First-principles data

According to ωB97M-V//ωB97X-D3(BJ), the gas-phase ion-pair formation e⁻ + InMe3(PMe3) → InMe3⁻ + PMe3⁺ + e⁻ (remark: not checked against measurements) has a thermochemical threshold at 0 K of 8.28 eV.
At the r²SCAN-D4//ωB97X-D3(BJ) level, the gas-phase dissociative ionization e⁻ + InMe2(SiH3) → InMe(SiH3) + CH3⁺ + 2 e⁻ (remark: not checked against measurements) shows a thermochemical threshold at 0 K of 12.54 eV.
According to r²SCAN-D4//ωB97X-D3(BJ), the gas-phase ion-pair formation e⁻ + SiF4(NMe3) → SiF4⁻ + NMe3⁺ + e⁻ (remark: not checked against measurements) has a thermochemical threshold at 0 K of 8.21 eV.
At the B2GP-PLYP-D3(BJ)//ωB97X-D3(BJ) level, the gas-phase dissociative ionization e⁻ + EtSH → CH2SH⁺ + CH3 + 2 e⁻ (parent molecule: ethanethiol) (remark: not checked against measurements) shows a thermochemical threshold at 0 K of 10.97 eV.